- monoclinic RDP (space group #14): r2SCAN enthalpy of formation -1.95 eV/atom; vs experiment: RbH2PO4 (I-42d): formation enthalpy = -1569.7 kJ/mol (298 K)
- MnNi2Zn (space group #47): r2SCAN+rVV10 (remark: doubtful: it includes the strain energy of another functional's geometry) enthalpy of formation -0.26 eV/atom
- KBiTi2O6 (space group #38): r2SCAN (remark: doubtful: it includes the strain energy of another functional's geometry) enthalpy of formation -2.69 eV/atom
- ordered AlP0.8As0.2 (space group #8): PET-OMAD-S (machine-learned potential) enthalpy of formation -0.54 eV/atom
- LaIn3 (space group Pm-3m): PBEsol enthalpy of formation -0.53 eV/atom; vs experiment: formation enthalpy = -209 kJ/mol (AuCu3 type, 298 K, calorimetry)
- GaIn2AsSb2 (space group #156): MACE-MPA-0 (machine-learned potential) enthalpy of formation -0.16 eV/atom
- Li2SnGa2As (space group #156): PET-OMAD-S (machine-learned potential) enthalpy of formation -0.27 eV/atom
- Ni3Sb (space group Pmmn): LAK (remark: doubtful: it includes the strain energy of another functional's geometry) enthalpy of formation -0.02 eV/atom; vs experiment: formation enthalpy = -75.3 kJ/mol, or -0.195 eV/atom (δ)